We ran r²SCAN on Hf3CoSi3 (C2/m) (remark: doubtful: the average over energy may be far from the value at the Fermi level itself, and can even change the other way) and found that its density of states within about 0.4 eV of the Fermi level is 0.468 states/eV per atom.